Calculated properties

crystal; system; theory; remark; lg(r/s⁻¹) per free surface site at 25 °C, starting from the gas at a pressure of 1 Torr; lg(r/s⁻¹) per free surface site at 250 °C, starting from the gas at a pressure of 1 Torr; lg(r/s⁻¹) per free surface site at 600 °C, starting from the gas at a pressure of 1 Torr
dimer-reconstructed Si(100)-(2×1) surface with each dimer atom capped by one H; etch step (*Si)2(*SiH)SiH + HBr(g) → (*Si)2(*SiH)SiBr + H2(g) (HBr replacing H), 1.18 nm² supercell; transition-state theory on RPBE//r2SCAN+rVV10; r2SCAN+rVV10 missed its lab check on barriers; -21.6; -11.0; -5.2